Calculated properties

## orthorhombic MgVO3 (010) surface (Cmcm), 20.3 Å film
MS1 results
remark: doubtful: it includes the strain energy of another functional's geometry
surface energy σ: 0.91 J/m^2

## cubic Ni4AgIn (F-43m), point defect V_Ag[0], 24-atom cell
r2SCAN results
remark: not the ground state; doubtful
mean outward relaxation of the nearest neighbours around the defect: -0.028 Å
max. displacement of host atoms: 0.172 Å

## monoclinic VSn3S6Se2 (Cm), point defect Se_Sn[0] (next to 4 S and 2 Se), 24-atom cell
HSE06 results
calculated widest DOS gap near the Fermi level E_F: 1.118 eV
calculated energy gap between occupied and unoccupied states: 1.118 eV
total magnetization of the cell: 2 Bohr magnetons
largest atomic spin magnetic moment: 1.778 Bohr magnetons

## cubic PdAsS (001) surface (P213), 8.9 Å film
r2SCAN results
surface energy σ: 0.52 J/m^2

## monoclinic Pd2Pt8Ag (C2/m)
PBEsol results
D(E) averaged from about 0.4 eV below to about 0.4 eV above E_F: 1.359 states/eV per atom

## tetragonal FeCo3Ga2 (101) surface (P4/mmm), 8.1 Å film
HSE06 results
D(E) averaged from about 0.2 eV below to about 0.2 eV above E_F: 0.294 states/eV per atom
spin polarisation near the Fermi level: -0.48 %
largest atomic spin magnetic moment: 3.368 Bohr magnetons

## rhombohedral LuY2Fe3Co6 (R-3m)
r2SCAN results
D(E) averaged from about 0.4 eV below to about 0.4 eV above E_F: 0.703 states/eV per atom
spin polarisation near the Fermi level: -53.61 %
largest atomic spin magnetic moment: 2.775 Bohr magnetons

## monoclinic PtV2Se6 (C2/m), 2D form, 1 layer
PBEsol+DMFT results
largest screened d-shell local moment in the paramagnetic phase: 0.870 Bohr magnetons
maximum short-time (τ = 0) d-shell moment: 1.987 Bohr magnetons
quasi-particle mass in units of the bare band mass: 1.905

## MnAsS4 (C2/m)
r2SCAN+rVV10 results
D(E) averaged from about 0.2 eV below to about 0.2 eV above E_F: 0.162 states/eV per atom
spin polarisation near the Fermi level: -10.21 %
largest atomic spin magnetic moment: 2.796 Bohr magnetons

## monoclinic Sc2CuGa2 (C2/m)
PBEsol results
E_form: -0.57 eV/atom

## Ti4AlC2S (P-6m2)
PBEsol results
lowest ω_opt(Γ) (< 0 if imaginary): 129.5 1/cm

## orthorhombic Mn5Ge (100) surface (Cmmm), 5.6 Å film
r2SCAN results
remark: doubtful: it includes the strain energy of another functional's geometry
surface energy σ: 2.49 J/m^2

## tetragonal MgPt2Al (I4/mmm), point defect Ag_Mg, 1 in 8
r2SCAN results
lattice parameter a: 4.086 Å
lattice constant c: 7.094 Å
avg. dopant–NN distance (12 neighbors): 2.789 Å
lattice volume change on a per-atom basis: 0.311 %

## trigonal NiAgCu4 (P-3m1)
HSE06 results
remark: doubtful: it includes the strain energy of another functional's geometry
E_form: 0.09 eV/atom

## triclinic FeCoPt6Cu8 (P-1)
r2SCAN results
volumetric mass density: 14.08 g cm⁻³
average nearest-neighbor distance ⟨d_NN⟩: 2.607 Å
lattice parameter a: 5.334 Å
cell length b: 5.335 Å
lattice constant c: 8.655 Å
average distance from Co to its 12 nearest neighbors: 2.634 Å

## monoclinic Pt6Ge3Si (C2/m), point defect V_Pt[0] (next to 3 Ge, 4 Pt and 2 Si), 30-atom cell
optB88-vdW results
D(E) averaged from about 0.4 eV below to about 0.4 eV above E_F: 0.358 states/eV per atom